- Cu in place of one Mo atom 3.0 Å below the Mo(100) surface: rev-vdW-DF2 (remark: this method missed its lab check on pure metals) substitution energy (Cu taken from solid Cu, Mo returned to solid Mo) 1.07 eV, segregation energy (from the like site 4.6 Å deep, negative if this site is favored) -0.22 eV
- Ru_Al in CoAl(110) (top surface layer, Al/Co-terminated): RPBE on rescaled rev-vdW-DF2 geometries (remark: the same calculation in rev-vdW-DF2 missed its lab check on pure metals; magnetic, but relaxed without spin) substitution energy (Ru taken from solid Ru, Al returned to solid Al) 1.97 eV